[vdW-DF-C09] Pt7NiSi8 (Pm), Fe substituting for Pt (site 7 of 7), 1 in 14 (remark: doubtful: it includes the strain energy of another functional's geometry): substitution energy = 0.22 eV
[HSE06 hybrid DFT] TaNbCrFe (P4mm), (110) surface, 8.6 Å film: density of states within about 0.2 eV of the Fermi level = 0.592 states/eV per atom, spin polarisation near the Fermi level = 4.84 %, largest spin moment on one atom = 3.152 μB
[DFT (PBEsol)] tricopper silicide (Cu3Si), (0001) surface slab, about 8 Å thick, with Ag for the outermost Cu: mean distance to the nearest neighbour = 2.535 Å, height between the outermost atoms = 6.889 Å, distance from a replaced site to the nearest atom of the rest of the film = 2.581 Å
[optB88-vdW] monoclinic CdZn7S8 (Pm), In on the Zn site (site 4 of 7), 1 in 14 (remark: doubtful: it includes the strain energy of another functional's geometry): substitution energy = 1.76 eV